When BiSb3Te6 (#8) is calculated with PBE+D3(BJ), the formation enthalpy is -0.15 eV/atom.
We ran GGA-PBEsol on CuZnO2 (copper zinc oxide) (#156) and found that its formation enthalpy is -0.96 eV/atom.
When TaHf3Se2Te6 (#156) is calculated with PET-MAD-S 1.6 (machine-learned potential) (remark: doubtful: it includes the strain energy of another functional's geometry), the formation enthalpy is -0.83 eV/atom.
When VMoZn6 (P4/mmm) is calculated with PET-MAD-S 1.6 (machine-learned potential), the formation enthalpy is -0.10 eV/atom.
We ran MACE-MPA-0 (machine-learned potential) on Ti2MoN3 (titanium molybdenum nitride) (#164) and found that its formation enthalpy is -1.25 eV/atom.
When GeSiO4 (#187) is calculated with PW91 (remark: doubtful: it includes the strain energy of another functional's geometry), the formation enthalpy is -2.09 eV/atom.
We ran SevenNet-0 (machine-learned potential) on intermetallic CaPt5 (#191) and found that its formation enthalpy is -0.51 eV/atom.
Experiment gives GeS (Pnma) a formation enthalpy of -0.358 eV/atom (298 K). We ran rev-vdW-DF2 on germanium monosulfide (#63) and found that its formation enthalpy is -0.36 eV/atom.